Simulation summary

We ran r2SCAN on HSE06 geometries on Be on Al's site next to Zr on Al's site in wurtzite AlN (space group P63mc) (charge +1, spin 1/2, about C1 symmetry, nucleus: N with 4 Al at 1.89 to 1.90 Å, 2.87 Å from the atom with the most spin) and found that its ¹⁴N nuclear quadrupole coupling constant is 0.22 MHz and its spin density integrated over the atom's Voronoi cell is 0.051 electrons.

When the V_N-Be_B associate in h-boron nitride (at the measured lattice, charge -1, spin 1/2, about C2v symmetry, nucleus: N with 3 B at 1.46 to 1.52 Å, 1.52 Å from the atom with the most spin, mean of 2 alike) is calculated with r2SCAN on HSE06 geometries, the ¹⁴N nuclear quadrupole coupling constant is 1.06 MHz and the spin density integrated over the atom's Voronoi cell is 0.007 electrons.

When Re_Ga in GaN (gallium nitride) (charge +1, spin 1/2, about Cs symmetry, nucleus: N with 1 Re at 1.93 Å and 3 Ga at 1.98 to 2.00 Å, 1.93 Å from the atom with the most spin, mean of 2 alike) is calculated with HSE06 (remark: the sign means little, as η is near 1), the ¹⁴N nuclear quadrupole coupling constant is 0.31 MHz and the nuclear quadrupole coupling asymmetry η is 0.93.

We ran r2SCAN on HSE06 geometries on interstitial Ag in β-Si3N4 (space group P63/m) (charge 0, spin 1/2, about C3h symmetry, nucleus: N with 3 Si at 1.73 to 1.74 Å, 5.42 Å from the atom with the most spin, mean of 6 alike) and found that its ¹⁴N nuclear quadrupole coupling constant is -2.31 MHz and its spin density integrated over the atom's Voronoi cell is 0.003 electrons.